B3 AlAs, (V_Al–Te_As) defect complex, ground-state structure at each charge state q; HSE06 (remark: the spin is unsure; not checked against measurements); transition level above valence band (0/-1): 0.74 eV; pressure coefficient of the transition level's height above the valence band (0/-1): -19 meV/GPa; pressure coefficient of the transition level's depth below the conduction band (0/-1): -2 meV/GPa
A-type La2O3, Fe_La defect, total spin moment of 7 μB in the +2 charge state and 6 μB in the +1 charge state; r²SCAN (remark: the spin is unsure); mass-weighted displacement ΔQ between the charge states (+2/+1): 5.67 amu^½ Å; largest displacement of an atom between the charge states (+2/+1): 0.75 Å
Al3Nb (space group I4/mmm), D022, uniaxial [100] tension under a fixed hydrostatic tension of 2 GPa, all other stress components relaxed, stress and strain taken as increments from the hydrostatic state; r²SCAN; distance between the Nb-Al neighbours that the load stretches most (at 0% tensile strain): 2.889 Å; distance between the Nb-Al neighbours that the load stretches most (at 1% tensile strain): 2.902 Å; distance between the Nb-Al neighbours that the load stretches most (at 2.5% tensile strain): 2.922 Å; distance between the Nb-Al neighbours that the load stretches most (at 5% tensile strain): 2.956 Å; distance between the Nb-Al neighbours that the load stretches most (at 7.5% tensile strain): 2.993 Å; distance between the Nb-Al neighbours that the load stretches most (at 10% tensile strain): 3.031 Å
Al on Si's site near the interface of nitrided SiO2 on the polar faces of 4H-SiC, 5.8 Å inside 4H-SiC at interface 1 with nitrided SiO2 (Si face, (0001)); TASK (remark: one site in one model; the same calculation in HSE06 missed its lab check); transition level above valence band of 4H-SiC (0/-1): 0.28 eV
HCHO* decomposition to CH2* + O* over Rh(111) in the presence of coadsorbed ethylcyclopentadienyl (EtCp) at 1.9 nm⁻², periodic surface cell of 1.57 square nanometres; harmonic transition-state theory on RPBE//rev-vdW-DF2 (remark: any barrier to entering the layer is left out); log10 of the reaction probability per collision from the gas (300 °C, if the layer doesn't block it): -9.5
insertion SiCl(CH3)3(g) + GeH2(g) → CH3GeH2SiCl(CH3)CH3(g); ωB97M-V//ωB97X-D3(BJ); reaction enthalpy at 298 K: -137.7 kJ/mol; Gibbs energy of reaction at 100 °C and 1 bar: -85.2 kJ/mol; Gibbs energy of reaction at 200 °C and 1 bar: -70.3 kJ/mol; Gibbs energy of reaction at 300 °C and 1 bar: -55.5 kJ/mol; Gibbs energy of reaction at 400 °C and 1 bar: -40.7 kJ/mol
Al2O3 on the As-terminated In0.5Ga0.5As(001) surface, Ga atom (bonded to 1 O at 1.82 Å and 3 As at 2.50 to 2.61 Å; bonded to the added O; 2.5 Å into the In0.5Ga0.5As from the interface) at an As dangling bond (backed by one As, one Ga and one In) with O in place of the As (charge -2; 1.6 Å into the In0.5Ga0.5As from the interface) in a stack; r²SCAN ΔSCF on HSE06 geometries (remark: atoms' shifts narrowly missed their lab check; one small model of the interface; the alloy is an ordered stand-in; includes a wider rearrangement of the stack); core-level Ga 2p binding-energy shift (relative to the same atom without the defect): -0.79 eV
clean tantalum (110) surface, ordered monolayer of the thiol C11H24OS (R-SH → RS* + ½ H2, R = 11-hydroxyundecyl); r²SCAN+rVV10 on rev-vdW-DF2 geometries (remark: not checked against measurements; a small difference, which magnifies errors); reaction energy per added molecule (on going from 3.72 to 4.35 per nm², negative if favourable): -3.0 eV; reaction energy per added molecule (on going from 4.35 to 5.21 per nm², negative if favourable): -3.8 eV
adsorbate-free Si0.25Ge0.75(001)-2×1, band of the wag of SiH2 bonded to C and Si (mixed with the rock of CH3 bonded to Si; Si-C stretch of CH3 bonded to Si; one mode per cell) at the reacting site after the step SiH3CH3(g) → SiH2CH3* + H* (at the two atoms of one dimer (bare Si and bare Si)), slab model with a cell area of 2.5 nm²; r²SCAN+rVV10 (remark: the product may have lower forms); harmonic wavenumber: 677 cm-1; harmonic wavenumber with D in place of H: 502 cm-1
the aqueous conversion of [Fe(C6H5O7)(OH)(H2O)2]²⁻ (octahedral, quintet, ligand bound by 1 alcohol OH and 2 carboxyl O, protonated at coordinated alcohol O) to [Fe(C6H5O7)(OH)(H2O)3]²⁻ (octahedral, quintet, ligand bound by 1 alcohol OH and 1 carboxyl O, protonated at coordinated alcohol O), balanced by liquid water; ligand, in any protonation state: citrate; r²SCAN-D4/SMD//B3LYP-D4 with no outer waters (remark: not checked against measurements); standard Gibbs energy change at 25 °C: 26.1 kJ/mol
In-Ga-Zn oxide (amorphous, 4:1:1 metal atomic ratio), O atom (of a hydroxyl; neighbours Zn at 2.12 Å (which has 5 O), In at 2.18 Å (5 O), In at 2.34 Å (6 O); H at 0.987 Å; 0.99 Å from the defect) at interstitial H (charge +1; as a hydroxyl; nearest metals In at 2.5 Å, Zn at 2.5 Å, In at 2.6 Å, In at 2.8 Å and In at 3.0 Å); HSE06 ΔSCF on r²SCAN geometries (remark: a learned potential made the glass; without the cell's charged background, about 0.2 eV higher per unit of positive charge); core-level O 1s binding-energy shift (relative to its element's mean in the defect-free film): 1.95 eV
amorphous oxide of In and Zn in the atomic ratio 2:1, interstitial H (charge +1); r²SCAN (remark: not checked against measurements; a learned potential made the glass; with the core hole its sign may differ; some sites aren't minima in HSE06; some sites include a lasting rearrangement of the glass); scatter (1σ) of the initial-state O 1s binding-energy shift (among 32 sites, each averaged over the O other than a hydroxyl's within 4 Å of the defect, relative to the same atoms without it): 0.07 eV